Q: What does G0W0@ωB97X-D3(BJ)//ωB97X-D3(BJ) give for gaseous GeMe3(NHMe) (name: trimethyl(methylamino)germane)?
A: The ionisation energy of occupied level 7, counted from the highest, degenerate levels grouped is 14.7 eV, the ionisation energy of occupied level 8, counted from the highest, degenerate levels grouped is 15.4 eV and the ionisation energy of occupied level 9, counted from the highest, degenerate levels grouped is 16.8 eV.

Q: What does PBE0-D3(BJ)//ωB97X-D3(BJ) give for the post-reactive complex for RhH2Cl + SiH4 → RhH3 + SiH3Cl (ligand exchange, gas phase) (spin-zero state) (remark: not checked against measurements)?
A: The enthalpy minus the summed enthalpies of the isolated reactants, all at 298 K is -160.0 kJ/mol.

Q: What does r2SCAN+rVV10 give for the reaction ZrI2* + F* + HI(g) → ZrI3* + HF(g) at a top Zr atom (originally bonded to 6 F; already out on the surface, 6.4 Å from its lattice site) on fluorinated monoclinic ZrO2(-111) surface at a F coverage of 18.0 nm⁻² (on a reconstructed surface, cell area 1.33 nm²) (remark: not checked against measurements; a state may be metastable; the surface has many rebuilt forms, and lower ones may exist; the surface is metastable, as it has a lower form)?
A: The reaction energy of the ligand's uptake is 0.36 eV.

Task: estimate the PBEsol on HSE06 geometries result for the C–Zn complex (C_Al–Zn_Al) in α-aluminium oxide (space group R-3c, #167) (charge -1, spin 1/2, about C1 symmetry, nucleus: Al with 6 O at 1.75 to 2.12 Å, 3.09 Å from the atom with the most spin).
Answer: atomic spin population (Voronoi partitioning) 0.009 electrons

Task: estimate the r2SCAN+rVV10 result for one adsorbed Fe atom on an Rh(100) substrate.
Answer: nearest-neighbour distance to Rh at the saddle point for the most facile hop 2.28 Å, saddle-point height over the outermost atom of the clean surface, lowest-energy hopping path 1.78 Å, Bader partial charge at the lowest-barrier hop's transition state 0.55 e and abs(ms) of the adatom from Hirshfeld partitioning, saddle point of the lowest-barrier hop 3.65 μB

Q: What does r2SCAN ΔSCF on r2SCAN+rVV10 geometries give for an N atom (in C11H24N3Zr; bonded to H, 2 C and Zr) of reacted ZrCp(NMe2)3 (turned into C11H24N3Zr (with H from the slab, on O)) on Si(100)-(2×1), with one OH and one H on each dimer, and every OH on the same side of the row (coverage 0.85 per nm²) (remark: not checked against measurements; the surface is metastable, as it has a lower form; other products may be lower)?
A: The nitrogen 1s core-level binding-energy shift relative to gas-phase CpZr(NMe2)3 N bonded to 2 C and Zr, averaged over 3 atoms is 1.91 eV, the initial-state part of the N 1s shift (relative to N bonded to 2 C and Zr in gaseous ZrCp(NMe2)3, a mean over 3 such atoms) is 2.36 eV and the final-state (screening) part of the N 1s shift (relative to N bonded to 2 C and Zr in gaseous ZrCp(NMe2)3, a mean over 3 such atoms) is -0.45 eV.

Q: What does DFT (r2SCAN) give for H interstitial in amorphous In-Mg-Zn-O (In:Mg:Zn = 3:1:2) (q = +1, O–H group with O–Mg = 1.99, 2.06 Å, O–In = 2.22 Å, H···O = 1.61 Å to the next O) (remark: a learned potential made the glass; this method's wavenumbers just missed their lab check)?
A: The O-H stretching mode frequency (harmonic) is 2856 cm⁻¹, the O–H bond length is 1.009 Å and the Bader charge of H is 0.61 e.

Q: What does PW6B95-D3(BJ)//ωB97X-D3(BJ) give for the gas-phase ligand exchange Ir(acac)(cod) + AlI3 → Ir(cod)I + Al(acac)I2 (acac: acetylacetonate, cod: 1,5-cyclooctadiene) (remark: not checked against measurements)?
A: The 298 K reaction enthalpy is -99.1 kJ/mol.

Task: estimate the binary-encounter-Bethe (BEB) theory on Hartree-Fock orbitals with an ωB97M-V threshold result for gaseous GaMe2(iPr-amd) (name: (N,N'-diisopropylacetamidinato)dimethylgallium) (remark: not checked against measurements).
Answer: ionization rate constant Kiz for Maxwellian electrons at Te = 2 eV 8.7e-16 m³/s, ionization rate constant Kiz for Maxwellian electrons at Te = 3 eV 6.2e-15 m³/s, ionization rate constant Kiz for Maxwellian electrons at Te = 5 eV 4e-14 m³/s and ionization rate constant Kiz for Maxwellian electrons at Te = 10 eV 2.1e-13 m³/s

Q: What does harmonic transition-state theory on optB88-vdW//rev-vdW-DF2 give for the decomposition of CH3NH2* into CH3NH* and H* over the Mo/Si-terminated (110) facet of MoSi2 in its tetragonal phase (remark: the same calculation in rev-vdW-DF2 missed its lab check on barriers)?
A: The log10 of the rate constant of the forward reaction in s⁻¹ at 200 °C is -0.3, the log10 of the rate constant of the forward reaction in s⁻¹ at 300 °C is 2.0, the log10 of the rate constant of the forward reaction in s⁻¹ at 400 °C is 3.7, the lg(k_rev/s⁻¹) at 300 °C, site-normalised, unit coverages is 2.0 and the log₁₀ of the surface reaction probability per collision from the gas phase at 300 °C is -3.3.

Task: estimate the LC-ωPBE-D3(BJ)/SMD//B3LYP-D4 result for the aqueous cleavage of the Si-O bond of Si(OSi(OH)3)F2-OSi(OH)3 (a cluster model of SiO2) by acid hydrolysis with H3O⁺ (3 further explicit waters, etchant at 1 mol/L, an alternative to the lowest path found, associative path) (remark: this method missed its lab check; probably too high, as the hydronium must stay beside the bond).
Answer: Gibbs free energy barrier at 25 °C (largest rise from the reactants or any preceding minimum) 78.1 kJ/mol

Task: estimate the RPBE//r2SCAN+rVV10 result for the etch step (*CH2)2(*O)SiF + H2O(g) → (*CH2)2SiF(OH) + *OH (H2O breaking the Si-O back bond; CH2 in place of two of the site's O neighbours) on single-silanol-terminated (101) surface of α-cristobalite SiO2 with a hydroxyl density of 4.9 nm⁻² (1.63 nm² surface cell) (remark: r2SCAN+rVV10 missed its lab check on barriers).
Answer: E_act (adsorbed reactants → TS) 1.96 eV, transition-state energy relative to the separated reactants 1.62 eV and reverse activation energy 0.91 eV